Relaxed structures from a DFT study of the ligand transfer F* + AlCl3 → Cl* + AlFCl2, which hands Cl to a top Si atom (originally bonded to 3 N and 1 F) on β-Si3N4(0001) with 6.0 F and 6.0 NH per nm²

They can include metastable forms and reference structures, such as a clean host or a free molecule. Learned potentials proposed many of the starting structures, and made any amorphous part.

A slab (AlCl3F9H27N60Si45), relaxed in r2SCAN+rVV10 with the first 60 atoms held:
145
Lattice="13.1581 0 0 -6.5791 11.3953 0 0 0 25" pbc="T T F"
H 10.907 0.976 6
H 6.859 1.361 6
H 1.971 1.461 6
H 4.328 4.775 6
H 0.28 5.159 6
H 8.55 5.26 6
H -2.251 8.573 6
H 6.859 8.958 6
H 1.971 9.058 6
H 4.546 1.866 6.36
H -0.657 2.727 6.36
H 9.269 3.005 6.359
H -2.033 5.664 6.36
H 5.922 6.525 6.36
H 2.689 6.803 6.359
H 4.546 9.463 6.36
H -0.657 10.323 6.36
H -3.89 10.602 6.359
N 8.772 0 7.197
Si 10.487 0.212 7.197
Si 7.731 1.379 7.197
Si 1.52 2.207 7.197
N -0.203 2.392 7.197
N 4.609 2.426 7.197
N 8.752 2.779 7.197
N 2.193 3.798 7.197
Si 3.908 4.011 7.197
Si 1.152 5.177 7.197
Si 8.099 6.006 7.197
N -1.97 6.225 7.197
N 6.376 6.191 7.197
N 2.173 6.577 7.197
N -4.386 7.597 7.197
Si -2.672 7.809 7.197
Si 7.731 8.975 7.197
Si 1.52 9.804 7.197
N -0.203 9.989 7.197
N 4.609 10.023 7.197
N -4.406 10.375 7.197
N 4.386 0 8.649
N 10.985 1.02 8.649
N 1.97 1.372 8.649
N 6.783 1.406 8.649
Si 5.059 1.591 8.649
Si -1.152 2.42 8.649
Si 9.251 3.586 8.649
N -2.193 3.799 8.649
N 4.406 4.818 8.649
N 0.203 5.205 8.649
N 8.549 5.171 8.649
Si -1.52 5.389 8.649
Si 5.427 6.218 8.649
Si 2.672 7.384 8.649
N 4.386 7.597 8.649
N -2.173 8.617 8.649
N 1.97 8.969 8.649
N 6.782 9.003 8.649
Si 5.059 9.188 8.649
Si -1.152 10.017 8.649
Si -3.908 11.183 8.649
N 8.771 0.001 10.101
Si 10.486 0.201 10.091
Si 7.738 1.386 10.093
Si 1.509 2.213 10.081
N -0.218 2.386 10.105
N 4.619 2.415 10.107
N 8.755 2.795 10.104
N 2.192 3.798 10.107
Si 3.911 4.001 10.093
Si 1.159 5.187 10.094
Si 8.089 6.01 10.092
N -1.956 6.214 10.104
N 6.361 6.185 10.103
N 2.177 6.593 10.105
N -4.386 7.598 10.102
Si -2.669 7.799 10.093
Si 7.739 8.982 10.092
Si 1.51 9.809 10.092
N -0.218 9.985 10.104
N 4.619 10.013 10.103
N -4.404 10.393 10.103
N 10.947 1.028 11.534
N 1.999 1.396 11.53
N 6.793 1.372 11.537
N 4.364 4.833 11.534
N 0.216 5.17 11.54
N 8.576 5.199 11.535
N -2.208 8.626 11.535
N 1.996 8.997 11.535
N 6.793 8.975 11.534
Si 5.078 1.591 11.577
Si -1.173 2.405 11.567
Si 9.242 3.603 11.572
Si -1.503 5.389 11.572
Si 5.418 6.207 11.571
Si 2.668 7.405 11.57
Si 5.077 9.189 11.572
Si -1.159 10.002 11.573
Si -3.907 11.187 11.572
N 4.387 0 11.675
N -2.193 3.799 11.671
N 4.389 7.6 11.67
N -0.145 2.349 12.945
Si 1.529 2.265 12.915
N 4.607 2.504 12.948
N 8.688 2.745 12.945
N 6.441 6.151 12.942
N -1.965 6.298 12.946
N 2.114 6.549 12.947
N -0.139 9.95 12.947
N 4.615 10.102 12.945
N -4.466 10.336 12.948
Si 10.464 0.233 12.984
Si 7.728 1.351 12.984
Si 3.897 4.038 12.987
Si 1.144 5.168 12.99
Si 8.128 6.016 12.982
Si -2.692 7.826 12.982
Si 7.723 8.943 12.983
Si 1.548 9.815 12.984
N 8.773 0.001 13.131
N 2.195 3.807 13.145
N -4.384 7.597 13.131
H 4.747 2.046 13.844
H -0.586 2.603 13.823
H 9.118 3.035 13.815
H -1.934 5.779 13.816
H 5.977 6.392 13.81
H 2.548 6.84 13.815
H 4.676 9.594 13.819
H -0.605 10.181 13.816
H -3.935 10.5 13.798
F 10.929 1.083 14.246
F 6.764 1.33 14.25
F 2.044 1.377 14.236
F 4.346 4.905 14.24
F 8.63 5.194 14.25
F -2.232 8.677 14.246
F 6.745 8.903 14.237
F 0.185 5.139 14.256
F 2.051 8.994 14.252
Al 2.129 1.366 16.116
Cl 3.968 2.343 16.393
Cl -4.422 10.687 16.437
Cl 0.376 2.434 16.544

A slab (AlCl3F9H27N60Si45), relaxed in r2SCAN+rVV10 with the first 60 atoms held:
145
Lattice="13.1581 0 0 -6.5791 11.3953 0 0 0 25" pbc="T T F"
H 10.907 0.976 6
H 6.859 1.361 6
H 1.971 1.461 6
H 4.328 4.775 6
H 0.28 5.159 6
H 8.55 5.26 6
H -2.251 8.573 6
H 6.859 8.958 6
H 1.971 9.058 6
H 4.546 1.866 6.36
H -0.657 2.727 6.36
H 9.269 3.005 6.359
H -2.033 5.664 6.36
H 5.922 6.525 6.36
H 2.689 6.803 6.359
H 4.546 9.463 6.36
H -0.657 10.323 6.36
H -3.89 10.602 6.359
N 8.772 0 7.197
Si 10.487 0.212 7.197
Si 7.731 1.379 7.197
Si 1.52 2.207 7.197
N -0.203 2.392 7.197
N 4.609 2.426 7.197
N 8.752 2.779 7.197
N 2.193 3.798 7.197
Si 3.908 4.011 7.197
Si 1.152 5.177 7.197
Si 8.099 6.006 7.197
N -1.97 6.225 7.197
N 6.376 6.191 7.197
N 2.173 6.577 7.197
N -4.386 7.597 7.197
Si -2.672 7.809 7.197
Si 7.731 8.975 7.197
Si 1.52 9.804 7.197
N -0.203 9.989 7.197
N 4.609 10.023 7.197
N -4.406 10.375 7.197
N 4.386 0 8.649
N 10.985 1.02 8.649
N 1.97 1.372 8.649
N 6.783 1.406 8.649
Si 5.059 1.591 8.649
Si -1.152 2.42 8.649
Si 9.251 3.586 8.649
N -2.193 3.799 8.649
N 4.406 4.818 8.649
N 0.203 5.205 8.649
N 8.549 5.171 8.649
Si -1.52 5.389 8.649
Si 5.427 6.218 8.649
Si 2.672 7.384 8.649
N 4.386 7.597 8.649
N -2.173 8.617 8.649
N 1.97 8.969 8.649
N 6.782 9.003 8.649
Si 5.059 9.188 8.649
Si -1.152 10.017 8.649
Si -3.908 11.183 8.649
N 8.771 0.001 10.101
Si 10.487 0.201 10.091
Si 7.738 1.386 10.093
Si 1.509 2.213 10.081
N -0.218 2.384 10.106
N 4.617 2.414 10.107
N 8.756 2.794 10.104
N 2.192 3.798 10.107
Si 3.911 4.001 10.093
Si 1.159 5.187 10.094
Si 8.09 6.01 10.093
N -1.954 6.215 10.105
N 6.361 6.187 10.103
N 2.175 6.594 10.105
N -4.385 7.598 10.102
Si -2.669 7.799 10.093
Si 7.738 8.982 10.093
Si 1.51 9.808 10.092
N -0.218 9.983 10.104
N 4.622 10.014 10.103
N -4.405 10.394 10.103
N 10.947 1.027 11.534
N 2 1.397 11.53
N 6.793 1.373 11.537
N 4.365 4.833 11.533
N 0.216 5.169 11.54
N 8.576 5.199 11.535
N -2.208 8.625 11.536
N 1.996 8.998 11.535
N 6.794 8.976 11.536
Si 5.078 1.591 11.577
Si -1.173 2.404 11.567
Si 9.242 3.603 11.572
Si -1.503 5.388 11.573
Si 5.418 6.208 11.57
Si 2.668 7.405 11.57
Si 5.077 9.19 11.573
Si -1.159 10.001 11.573
Si -3.907 11.187 11.572
N 4.388 -0.001 11.674
N -2.193 3.799 11.67
N 4.388 7.6 11.67
N -0.145 2.348 12.944
Si 1.529 2.265 12.914
N 4.608 2.504 12.95
N 8.688 2.745 12.945
N 6.441 6.152 12.942
N -1.966 6.296 12.947
N 2.113 6.55 12.947
N -0.139 9.95 12.946
N 4.613 10.101 12.946
N -4.464 10.338 12.948
Si 10.463 0.232 12.984
Si 7.728 1.351 12.984
Si 3.897 4.039 12.987
Si 1.144 5.168 12.99
Si 8.127 6.017 12.982
Si -2.692 7.825 12.983
Si 7.725 8.945 12.984
Si 1.548 9.815 12.984
N 8.772 0.001 13.131
N 2.195 3.807 13.144
N -4.384 7.598 13.131
H 4.753 2.048 13.844
H -0.589 2.586 13.826
H 9.122 3.032 13.814
H -1.935 5.777 13.816
H 5.976 6.389 13.81
H 2.548 6.84 13.815
H 4.659 9.586 13.817
H -0.606 10.175 13.817
H -3.933 10.501 13.799
F 10.927 1.084 14.245
F 6.763 1.331 14.25
F 2.042 1.381 14.238
F 4.347 4.909 14.237
F 8.628 5.194 14.25
F -2.228 8.674 14.246
F 6.75 8.912 14.241
F 0.19 5.136 14.259
F 2.05 8.994 14.252
Al 2.108 1.352 16.12
Cl 3.844 2.489 16.433
Cl -4.258 10.678 16.41
Cl 0.258 2.243 16.546

A slab (AlCl3F9H27N60Si45), relaxed in r2SCAN+rVV10 with the first 60 atoms held:
145
Lattice="13.1581 0 0 -6.5791 11.3953 0 0 0 25" pbc="T T F"
H 10.907 0.976 6
H 6.859 1.361 6
H 1.971 1.461 6
H 4.328 4.775 6
H 0.28 5.159 6
H 8.55 5.26 6
H -2.251 8.573 6
H 6.859 8.958 6
H 1.971 9.058 6
H 4.546 1.866 6.36
H -0.657 2.727 6.36
H 9.269 3.005 6.359
H -2.033 5.664 6.36
H 5.922 6.525 6.36
H 2.689 6.803 6.359
H 4.546 9.463 6.36
H -0.657 10.323 6.36
H -3.89 10.602 6.359
N 8.772 0 7.197
Si 10.487 0.212 7.197
Si 7.731 1.379 7.197
Si 1.52 2.207 7.197
N -0.203 2.392 7.197
N 4.609 2.426 7.197
N 8.752 2.779 7.197
N 2.193 3.798 7.197
Si 3.908 4.011 7.197
Si 1.152 5.177 7.197
Si 8.099 6.006 7.197
N -1.97 6.225 7.197
N 6.376 6.191 7.197
N 2.173 6.577 7.197
N -4.386 7.597 7.197
Si -2.672 7.809 7.197
Si 7.731 8.975 7.197
Si 1.52 9.804 7.197
N -0.203 9.989 7.197
N 4.609 10.023 7.197
N -4.406 10.375 7.197
N 4.386 0 8.649
N 10.985 1.02 8.649
N 1.97 1.372 8.649
N 6.783 1.406 8.649
Si 5.059 1.591 8.649
Si -1.152 2.42 8.649
Si 9.251 3.586 8.649
N -2.193 3.799 8.649
N 4.406 4.818 8.649
N 0.203 5.205 8.649
N 8.549 5.171 8.649
Si -1.52 5.389 8.649
Si 5.427 6.218 8.649
Si 2.672 7.384 8.649
N 4.386 7.597 8.649
N -2.173 8.617 8.649
N 1.97 8.969 8.649
N 6.782 9.003 8.649
Si 5.059 9.188 8.649
Si -1.152 10.017 8.649
Si -3.908 11.183 8.649
N 8.772 0 10.102
Si 10.488 0.201 10.093
Si 7.739 1.386 10.093
Si 1.506 2.21 10.092
N -0.218 2.386 10.102
N 4.623 2.417 10.102
N 8.756 2.794 10.103
N 2.193 3.798 10.143
Si 3.912 3.998 10.092
Si 1.161 5.188 10.092
Si 8.088 6.008 10.093
N -1.948 6.215 10.105
N 6.356 6.175 10.105
N 2.176 6.592 10.102
N -4.386 7.597 10.101
Si -2.668 7.799 10.093
Si 7.738 8.984 10.093
Si 1.509 9.809 10.093
N -0.218 9.986 10.103
N 4.619 10.012 10.103
N -4.409 10.4 10.105
N 10.953 1.026 11.535
N 2.008 1.418 11.54
N 6.794 1.375 11.535
N 4.347 4.829 11.54
N 0.224 5.149 11.54
N 8.577 5.195 11.532
N -2.208 8.629 11.532
N 1.991 8.994 11.535
N 6.79 8.967 11.532
Si 5.08 1.586 11.567
Si -1.166 2.405 11.567
Si 9.242 3.6 11.572
Si -1.506 5.383 11.573
Si 5.415 6.209 11.573
Si 2.666 7.405 11.567
Si 5.075 9.188 11.572
Si -1.159 10.003 11.572
Si -3.909 11.198 11.573
N 4.388 0.001 11.668
N -2.193 3.796 11.667
N 4.384 7.598 11.667
N -0.136 2.372 12.934
N 4.593 2.495 12.934
N 8.689 2.743 12.945
N 6.445 6.161 12.935
N -1.979 6.3 12.935
N 2.122 6.529 12.934
N -0.14 9.952 12.945
N 4.61 10.097 12.945
N -4.466 10.33 12.935
Si 10.465 0.231 12.985
Si 7.726 1.35 12.986
Si 1.532 2.18 12.998
Si 3.925 4.035 12.999
Si 1.122 5.18 12.998
Si 8.131 6.016 12.979
Si -2.696 7.832 12.979
Si 7.724 8.942 12.978
Si 1.547 9.814 12.985
N 8.772 0 13.13
N -4.386 7.597 13.127
N 2.193 3.798 13.431
H 4.618 1.996 13.82
H -0.581 2.6 13.82
H 9.119 3.033 13.815
H -1.954 5.785 13.807
H 5.987 6.401 13.806
H 2.542 6.8 13.82
H 4.647 9.579 13.815
H -0.606 10.181 13.815
H -4.029 10.607 13.806
F 10.933 1.082 14.243
F 2.053 1.288 14.201
F 6.755 1.33 14.244
F 4.437 4.932 14.201
F 0.089 5.175 14.201
F 8.629 5.193 14.245
F -2.232 8.675 14.245
F 6.762 8.923 14.245
F 2.05 8.983 14.243
Al 2.193 3.798 15.636
Cl 3.896 2.673 16.201
Cl 0.366 2.886 16.2
Cl 2.315 5.836 16.2

A slab (AlCl3F9H27N60Si45), relaxed in r2SCAN+rVV10 with the first 60 atoms held:
145
Lattice="13.1581 0 0 -6.5791 11.3953 0 0 0 25" pbc="T T F"
H 10.907 0.976 6
H 6.859 1.361 6
H 1.971 1.461 6
H 4.328 4.775 6
H 0.28 5.159 6
H 8.55 5.26 6
H -2.251 8.573 6
H 6.859 8.958 6
H 1.971 9.058 6
H 4.546 1.866 6.36
H -0.657 2.727 6.36
H 9.269 3.005 6.359
H -2.033 5.664 6.36
H 5.922 6.525 6.36
H 2.689 6.803 6.359
H 4.546 9.463 6.36
H -0.657 10.323 6.36
H -3.89 10.602 6.359
N 8.772 0 7.197
Si 10.487 0.212 7.197
Si 7.731 1.379 7.197
Si 1.52 2.207 7.197
N -0.203 2.392 7.197
N 4.609 2.426 7.197
N 8.752 2.779 7.197
N 2.193 3.798 7.197
Si 3.908 4.011 7.197
Si 1.152 5.177 7.197
Si 8.099 6.006 7.197
N -1.97 6.225 7.197
N 6.376 6.191 7.197
N 2.173 6.577 7.197
N -4.386 7.597 7.197
Si -2.672 7.809 7.197
Si 7.731 8.975 7.197
Si 1.52 9.804 7.197
N -0.203 9.989 7.197
N 4.609 10.023 7.197
N -4.406 10.375 7.197
N 4.386 0 8.649
N 10.985 1.02 8.649
N 1.97 1.372 8.649
N 6.783 1.406 8.649
Si 5.059 1.591 8.649
Si -1.152 2.42 8.649
Si 9.251 3.586 8.649
N -2.193 3.799 8.649
N 4.406 4.818 8.649
N 0.203 5.205 8.649
N 8.549 5.171 8.649
Si -1.52 5.389 8.649
Si 5.427 6.218 8.649
Si 2.672 7.384 8.649
N 4.386 7.597 8.649
N -2.173 8.617 8.649
N 1.97 8.969 8.649
N 6.782 9.003 8.649
Si 5.059 9.188 8.649
Si -1.152 10.017 8.649
Si -3.908 11.183 8.649
N 8.771 0.001 10.101
Si 10.486 0.201 10.091
Si 7.738 1.386 10.094
Si 1.509 2.213 10.082
N -0.218 2.386 10.105
N 4.619 2.415 10.107
N 8.755 2.795 10.104
N 2.192 3.798 10.107
Si 3.911 4.001 10.093
Si 1.159 5.187 10.094
Si 8.09 6.01 10.092
N -1.956 6.214 10.104
N 6.361 6.185 10.103
N 2.177 6.593 10.105
N -4.386 7.598 10.102
Si -2.669 7.799 10.093
Si 7.739 8.982 10.092
Si 1.51 9.809 10.092
N -0.218 9.985 10.104
N 4.619 10.013 10.103
N -4.404 10.393 10.103
N 10.947 1.028 11.534
N 1.999 1.396 11.53
N 6.793 1.373 11.537
N 4.364 4.833 11.533
N 0.216 5.169 11.54
N 8.576 5.199 11.535
N -2.208 8.626 11.535
N 1.996 8.997 11.535
N 6.793 8.975 11.534
Si 5.078 1.591 11.577
Si -1.173 2.405 11.567
Si 9.242 3.603 11.572
Si -1.503 5.388 11.572
Si 5.418 6.207 11.57
Si 2.668 7.405 11.57
Si 5.077 9.189 11.572
Si -1.159 10.002 11.573
Si -3.907 11.187 11.572
N 4.387 0 11.674
N -2.193 3.799 11.671
N 4.388 7.6 11.67
N -0.145 2.349 12.945
Si 1.53 2.265 12.915
N 4.607 2.504 12.948
N 8.688 2.745 12.945
N 6.441 6.151 12.942
N -1.965 6.298 12.946
N 2.113 6.55 12.947
N -0.139 9.95 12.947
N 4.614 10.102 12.945
N -4.466 10.337 12.948
Si 10.464 0.232 12.984
Si 7.728 1.351 12.984
Si 3.897 4.039 12.987
Si 1.144 5.168 12.99
Si 8.128 6.016 12.982
Si -2.692 7.826 12.982
Si 7.723 8.944 12.983
Si 1.548 9.815 12.984
N 8.773 0.001 13.131
N 2.195 3.807 13.145
N -4.384 7.597 13.13
H 4.747 2.047 13.844
H -0.586 2.601 13.823
H 9.119 3.035 13.815
H -1.935 5.779 13.816
H 5.977 6.391 13.81
H 2.547 6.84 13.815
H 4.672 9.592 13.818
H -0.605 10.181 13.816
H -3.935 10.5 13.798
F 10.928 1.083 14.246
F 6.764 1.33 14.25
F 2.046 1.378 14.236
F 4.346 4.905 14.24
F 8.63 5.194 14.25
F -2.232 8.677 14.246
F 6.745 8.904 14.237
F 0.185 5.139 14.256
F 2.051 8.994 14.252
Al 2.133 1.367 16.117
Cl 3.967 2.354 16.392
Cl -4.406 10.689 16.437
Cl 0.375 2.426 16.545

A slab (AlCl3F9H27N60Si45), relaxed in r2SCAN+rVV10 with the first 60 atoms held:
145
Lattice="13.1581 0 0 -6.5791 11.3953 0 0 0 25" pbc="T T F"
H 10.907 0.976 6
H 6.859 1.361 6
H 1.971 1.461 6
H 4.328 4.775 6
H 0.28 5.159 6
H 8.55 5.26 6
H -2.251 8.573 6
H 6.859 8.958 6
H 1.971 9.058 6
H 4.546 1.866 6.36
H -0.657 2.727 6.36
H 9.269 3.005 6.359
H -2.033 5.664 6.36
H 5.922 6.525 6.36
H 2.689 6.803 6.359
H 4.546 9.463 6.36
H -0.657 10.323 6.36
H -3.89 10.602 6.359
N 8.772 0 7.197
Si 10.487 0.212 7.197
Si 7.731 1.379 7.197
Si 1.52 2.207 7.197
N -0.203 2.392 7.197
N 4.609 2.426 7.197
N 8.752 2.779 7.197
N 2.193 3.798 7.197
Si 3.908 4.011 7.197
Si 1.152 5.177 7.197
Si 8.099 6.006 7.197
N -1.97 6.225 7.197
N 6.376 6.191 7.197
N 2.173 6.577 7.197
N -4.386 7.597 7.197
Si -2.672 7.809 7.197
Si 7.731 8.975 7.197
Si 1.52 9.804 7.197
N -0.203 9.989 7.197
N 4.609 10.023 7.197
N -4.406 10.375 7.197
N 4.386 0 8.649
N 10.985 1.02 8.649
N 1.97 1.372 8.649
N 6.783 1.406 8.649
Si 5.059 1.591 8.649
Si -1.152 2.42 8.649
Si 9.251 3.586 8.649
N -2.193 3.799 8.649
N 4.406 4.818 8.649
N 0.203 5.205 8.649
N 8.549 5.171 8.649
Si -1.52 5.389 8.649
Si 5.427 6.218 8.649
Si 2.672 7.384 8.649
N 4.386 7.597 8.649
N -2.173 8.617 8.649
N 1.97 8.969 8.649
N 6.782 9.003 8.649
Si 5.059 9.188 8.649
Si -1.152 10.017 8.649
Si -3.908 11.183 8.649
N 8.771 0.001 10.102
Si 10.487 0.201 10.091
Si 7.738 1.386 10.094
Si 1.509 2.213 10.081
N -0.218 2.386 10.106
N 4.62 2.416 10.107
N 8.753 2.796 10.104
N 2.192 3.798 10.106
Si 3.911 4.002 10.093
Si 1.159 5.187 10.094
Si 8.09 6.01 10.093
N -1.954 6.215 10.105
N 6.361 6.183 10.103
N 2.176 6.594 10.105
N -4.386 7.598 10.103
Si -2.669 7.799 10.093
Si 7.738 8.982 10.094
Si 1.509 9.808 10.093
N -0.219 9.985 10.104
N 4.621 10.013 10.104
N -4.404 10.393 10.103
N 10.946 1.028 11.534
N 2.001 1.397 11.53
N 6.793 1.373 11.538
N 4.364 4.833 11.533
N 0.216 5.168 11.54
N 8.576 5.199 11.535
N -2.208 8.626 11.536
N 1.995 8.998 11.536
N 6.794 8.976 11.537
Si 5.078 1.592 11.577
Si -1.172 2.404 11.568
Si 9.241 3.603 11.573
Si -1.503 5.387 11.572
Si 5.418 6.207 11.571
Si 2.668 7.405 11.571
Si 5.077 9.19 11.573
Si -1.159 10.002 11.573
Si -3.906 11.187 11.571
N 4.388 0.001 11.674
N -2.193 3.798 11.672
N 4.388 7.6 11.671
N -0.144 2.345 12.946
Si 1.531 2.264 12.916
N 8.687 2.744 12.946
N 6.442 6.153 12.942
N -1.966 6.295 12.946
N 2.111 6.55 12.948
N -0.14 9.951 12.947
N 4.613 10.101 12.946
N -4.462 10.338 12.948
Si 10.462 0.232 12.985
Si 7.728 1.35 12.984
N 4.609 2.506 12.951
Si 3.896 4.041 12.987
Si 1.143 5.167 12.989
Si 8.129 6.018 12.983
Si -2.69 7.825 12.983
Si 7.726 8.947 12.985
Si 1.546 9.815 12.984
N 8.772 0 13.132
N 2.194 3.807 13.143
N -4.383 7.599 13.132
H 4.764 2.052 13.845
H -0.59 2.578 13.827
H 9.119 3.034 13.816
H -1.933 5.777 13.816
H 5.977 6.393 13.81
H 2.545 6.839 13.816
H 4.665 9.59 13.819
H -0.607 10.178 13.817
H -3.927 10.499 13.798
F 10.924 1.085 14.246
F 2.048 1.382 14.24
F 4.346 4.915 14.233
F 8.63 5.194 14.249
F -2.223 8.669 14.247
F 6.753 8.916 14.243
F 6.761 1.329 14.25
F 0.186 5.132 14.257
F 2.047 8.993 14.253
Al 2.152 1.317 16.118
Cl -4.013 10.664 16.348
Cl 3.786 2.59 16.446
Cl 0.236 2.022 16.59
